First-principles data

r2SCAN run on amorphous Ga-Zn mixed oxide with a molar Ga-to-Zn ratio of 5:1, O atom (bonded to 1 Ga and 2 Zn; to 1 Ga and 3 Zn without the defect; 2.94 Å from the defect) at an O vacancy (charge 0; the missing O was bonded to 2 Ga and 2 Zn; nearest metals Zn at 1.6 Å, Ga at 1.6 Å, Zn at 2.2 Å, Ga at 2.3 Å and Ga at 3.2 Å) (remark: such values missed their lab check; a learned potential made the glass) finished: C_Q(¹⁷O) = 4.31 MHz, asymmetry η_Q of the quadrupole coupling tensor = 0.52
LAK on r2SCAN geometries run on non-crystalline InGaZnO4 formed by cooling at 270 kelvin per picosecond, O atom (bonded to 1 In, 1 Ga and 1 Zn at 1.82 to 2.15 Å), defect-free, quenched sample 2 (remark: such values missed their lab check; a learned potential made the glass; the sign means little, as η is near 1) finished: C_Q(¹⁷O) = -3.74 MHz
HSE06 on r2SCAN geometries run on amorphous InGaZnO_x (In/Ga/Zn molar ratio 3/1/2), O atom (bonded to 3 In and 1 Ga at 1.89 to 2.32 Å), defect-free, quenched sample 6 (remark: such values missed their lab check; a learned potential made the glass) finished: C_Q(¹⁷O) = 1.73 MHz
r2SCAN with semicore states run on amorphous In-Zn mixed oxide with a molar In-to-Zn ratio of 1:1, O atom (bonded to 3 In and 1 Zn at 1.94 to 2.21 Å), defect-free, quenched sample 4 (remark: such values missed their lab check; a learned potential made the glass) finished: C_Q(¹⁷O) = -2.37 MHz
r2SCAN run on amorphous In-Ga-Zn oxide (In:Ga:Zn = 5:1:6), O atom (bonded to 2 In and 2 Zn; 3.12 Å from the defect) at an O vacancy (charge +2; the missing O was bonded to 1 In and 3 Zn; nearest metals Zn at 1.8 Å, Zn at 2.4 Å, Zn at 2.5 Å, Zn at 2.9 Å and In at 3.2 Å) (remark: such values missed their lab check; a learned potential made the glass) finished: C_Q(¹⁷O) = -2.06 MHz, asymmetry η_Q of the quadrupole coupling tensor = 0.21
HSE06 on r2SCAN geometries run on amorphous InGaZnO_x (In/Ga/Zn molar ratio 1/1/4), O atom (bonded to 1 Ga and 3 Zn at 1.85 to 2.42 Å), defect-free, quenched sample 4 (remark: such values missed their lab check; a learned potential made the glass) finished: C_Q(¹⁷O) = 2.69 MHz
LAK on r2SCAN geometries run on amorphous InGaZnO_x (In/Ga/Zn molar ratio 3/1/1), O atom (bonded to 2 In and 1 Ga at 1.84 to 2.11 Å), defect-free, quenched sample 3 (remark: such values missed their lab check; a learned potential made the glass) finished: C_Q(¹⁷O) = 4.12 MHz
r2SCAN run on amorphous InGaZnO_x (In/Ga/Zn molar ratio 1/2/1), O atom (bonded to 4 In; 2.54 Å from the defect) at interstitial H (charge +1; as a hydroxyl; nearest metals Ga at 2.4 Å, In at 2.6 Å, In at 2.7 Å, In at 2.9 Å and In at 3.0 Å) (remark: such values missed their lab check; a learned potential made the glass) finished: C_Q(¹⁷O) = 1.88 MHz, asymmetry η_Q of the quadrupole coupling tensor = 0.64